First-principles data

RaLaYSnOS (space group P4/nmm) was studied in r²SCAN+rVV10, where its net magnetic moment μ equals 0.0 μB per atom.
Experiment gives CdTe (zincblende, F-43m) a formation enthalpy of -22.1 kcal/mol. Within r²SCAN+rVV10, the cadmium telluride CdTe (space group P6$_4$22, #181) is found to have a formation energy per atom of -0.4 eV per atom.
Within r²SCAN+rVV10, Y3NTe3 (space group Pnma) is found to have a cell volume per atom of 27 Å^3/atom.
The (001) surface plane of Nd$_2$Ni$_2$In intermetallic (space group Immm, #71) (no spin) was studied in DFT-r2SCAN, where its surface energy equals 1.1 J m-2.
Within DFT-r2SCAN, the copper antimonide Cu$_5$Sb$_2$ (space group Ibam, #72) is found to have a formation energy per atom of 0.1 eV per atom.
Experimentally, Ni3Sb (δ, Pmmn) has a formation enthalpy of -75.3 kJ/mol, or -0.195 eV/atom. the nickel antimonide Ni$_3$Sb (space group Cmcm, #63) was studied in DFT-r2SCAN, where its formation energy per atom equals -0.1 eV per atom.
the lithium magnesium oxide Li$_2$Mg$_2$O$_3$ (space group R$\bar{3}$m, #166) was studied in DFT-HSE06, where its calculated lowest direct bandgap equals 6.64 eV.
the gallium thorium oxide Ga$_2$Th$_2$O$_7$ (space group Fd$\bar{3}$m, #227) was studied in DFT-HSE06, where its calculated lowest direct bandgap equals 4.64 eV.
CaY2AlO5Cl (space group P4/nmm) was studied in r²SCAN+rVV10, with faces that a learned potential relaxed and DFT didn't, where its formation energy of a 5 nm nanoparticle from MLIP-relaxed slabs (no DFT relaxation) equals -3.428 eV per atom.
Within DFT-r2SCAN, Sc3HfN (space group P63/mmc) is found to have a G of 49 GPa and a Young's modulus of 126 GPa.
Zr$_3$Te$_8$O$_{22}$ (space group P$\bar{1}$, #2) was studied in DFT-HSE06, where its calculated lowest direct bandgap equals 3.03 eV and its calculated electronic band gap E$_g$ with SOC included equals 2.85 eV.
the beryllium titanium oxide Be$_2$TiO$_4$ (space group R$\bar{3}$, #148) was studied in DFT-HSE06, where its calculated lowest direct bandgap equals 5.59 eV.
The (110) surface plane of Y$_2$Ir intermetallic (space group Fm$\bar{3}$m, #225) was studied in DFT-r2SCAN, where its work function φ equals 2.8 eV.
Cu3TaSeS3 (space group R3m) was studied in DFT-HSE06, where its calculated lowest direct bandgap equals 3.33 eV and its calculated electronic band gap E$_g$ with SOC included equals 2.73 eV.
Within r²SCAN+rVV10, the (10$\bar{1}$2) surface plane of nickel indium tantalum telluride Ni$_8$In$_4$TaTe$_8$ (space group P6$_3$/mmc, #194) (no spin) is found to have a surface energy of 1.0 J m-2.
Within DFT-r2SCAN, the (20$\bar{1}$) surface plane of lithium silver telluride LiAg$_3$Te$_2$ (space group P2$_1$/c, #14) is found to have a surface energy of 0.3 J m-2.